Simulation summary

[HSE06-D3(BJ)//r2SCAN+rVV10] (101) surface of α-cristobalite SiO2 with 4.9 Q³ silanols per nm², reaction Ga-O-H* + Ti(OMe)4 → Ga-O-Ti(OMe)3* + MeOH (next cycle's ligand exchange; following O-H* + GaMe3 → O-GaMe2* + CH4 and then O-GaMe2* + H2O → O-GaMe(OH)* + CH4 and then O-GaMe(OH)* + H2O → O-Ga(OH)2* + CH4; the grafted Ga is bonded to one O and one OH of the surface), 1.63 nm² cell (remark: r2SCAN+rVV10 missed its lab check on barriers; the reference surface relaxed to a lower form; the starting fragment isn't quite the equation's): ΔE‡ relative to separated reactants = -1.04 eV, E_a,rev (from adsorbed products) = 0.21 eV
[r2SCAN on r2SCAN+rVV10 geometries] amorphous silicon oxycarbide with 9% C and no H (modelled as Si42C10O64), reaction Si-O + HBr → Si-Br + H-O of one molecule with one Si-O bond, at one 1.67 Å bond picked for a low product, with the attacked Si bonded to 4 O, and the leaving O to 2 Si at an angle of 133° to the bond (remark: barely checked against measurements; the glass is a bond-switching model; probably about 0.2 eV too low, to judge by coupled cluster on molecules): ΔE‡ (relative to the separated gas molecule and glass) = 0.53 eV, activation energy E_a from the lowest-energy pre-reaction state at the bond = 0.79 eV
[r2SCAN+rVV10] amorphous Si40C44H60 (SiC:H, [H] = 42 at.%), reaction Si-Si + H2S → Si-SH + H-Si of one molecule with one Si-Si bond, lowest found in a search over such bonds (remark: barely checked against measurements; the glass is a bond-switching model; probably about 0.2 eV too low, to judge by coupled cluster on molecules): ΔE‡ (relative to the separated gas molecule and glass) = 0.89 eV
[PBE0-D3(BJ) on r2SCAN+rVV10 geometries] Nb2O5 with an amorphous structure, reaction Nb-O + CH3OH → Nb-OCH3 + H-O of one molecule with one Nb-O bond, at one 1.83 Å bond picked as typical, with the attacked Nb bonded to 5 O, and the leaving O to 2 Nb at an angle of 136° to the bond (remark: barely checked against measurements; a learned potential made the glass; other bonds change too; probably about 0.2 eV too low, to judge by coupled cluster on molecules; the search is unsure in glasses with a metal; the attacked bond doesn't fully break; includes a lasting rearrangement of the glass; the search may have missed a lower form): ΔE‡ (relative to the separated gas molecule and glass) = 0.89 eV
[r2SCAN+rVV10] amorphous GeSe, reaction Ge-Ge + H2 → Ge-H + H-Ge of one molecule with one Ge-Ge bond, at one 2.5 Å bond picked for a low product, with the attacked Ge bonded to 3 Se and 1 Ge, and the leaving Ge to 4 Ge at angles of 82°, 107° and 112° to the bond (remark: barely checked against measurements; a learned potential made the glass; probably about 0.2 eV too low, to judge by coupled cluster on molecules): ΔE‡ (relative to the separated gas molecule and glass) = 1.88 eV, activation energy E_a from the lowest-energy pre-reaction state at the bond = 1.50 eV
[r2SCAN+rVV10] borophosphosilicate glass with three B and two P to 14 Si (modelled as Si28B6P4O75), reaction B-O + CH3OH → B-OCH3 + H-O of one molecule with one B-O bond, lowest found in a search over such bonds (remark: barely checked against measurements; the glass is a bond-switching model; probably about 0.2 eV too low, to judge by coupled cluster on molecules): ΔE‡ (relative to the separated gas molecule and glass) = 0.30 eV
[r2SCAN on r2SCAN+rVV10 geometries] amorphous Si4O5N2, reaction Si-N + HCl → Si-Cl + H-N of one molecule with one Si-N bond, at one 1.71 Å bond picked as typical, with the attacked Si bonded to 1 O and 3 N, and the leaving N to 3 Si at angles of 113° and 119° to the bond (remark: barely checked against measurements; a learned potential made the glass; probably about 0.2 eV too low, to judge by coupled cluster on molecules; the highest of 2 saddles; the attacked bond doesn't fully break): ΔE‡ (relative to the separated gas molecule and glass) = 1.68 eV, activation energy E_a from the lowest-energy pre-reaction state at the bond = 1.30 eV